According to PBEsol, AlRhNbLi (space group F-43m) has an E_form of -0.5 eV per atom.
At the PET-OMat-S (machine-learned potential) level, UPt2Ge2 (space group P4/nmm) shows an E_form of -0.5 eV per atom.
According to HSE06, LaNa3Cl6 (space group R3) has an E_form of -2.2 eV per atom.
According to WC, VAu6Cu (space group P4/mmm) (remark: doubtful: it includes the strain energy of another functional's geometry) has an E_form of 0.0 eV per atom.
At the HSE06 level, In2CaGeO6 (space group R3) (ordered R3 structure with 60% unlike-atom pairs) (remark: doubtful: it includes the strain energy of another functional's geometry) shows an E_form of -1.9 eV per atom.
At the MACE-MPA-0 (machine-learned potential) level, Pd2TiZr2Si3 (space group Cmc2_1) shows an E_form of -0.9 eV per atom.
At the PBEsol level, Si3Ge5 (space group R3m) shows an E_form of 0.0 eV per atom.
According to rSCAN, SnHgCs2S4 (space group C2) (remark: doubtful: it includes the strain energy of another functional's geometry) has an E_form of -0.9 eV per atom.
According to TM, Pt6Ti2B (space group Fm-3m) has an E_form of -0.6 eV per atom.
According to r2SCAN, BiY2N2 (space group I4/mmm) has an E_form of -0.9 eV per atom.
At the r2SCAN+SOC level, BiCu2Mg2Sb (space group P-4m2) shows an E_form of -0.2 eV per atom.
At the LAK level, Sn5SSe3Te (space group I4mm) (remark: doubtful: it includes the strain energy of another functional's geometry) shows an E_form of -0.3 eV per atom.
According to r2SCAN, CdRh7 (space group Fm-3m) has an E_form of 0.0 eV per atom.
According to PET-MAD-S 1.6 (machine-learned potential), MgRb2Po2 (space group Ibam) has an E_form of -1.1 eV per atom.
According to MS-B86bl, In2NiAg3Au2 (space group Amm2) (remark: doubtful: it includes the strain energy of another functional's geometry) has an E_form of -0.1 eV per atom.
At the PET-OMat-S (machine-learned potential) level, Hf3RuCoSi4 (space group Cm) shows an E_form of -0.7 eV per atom.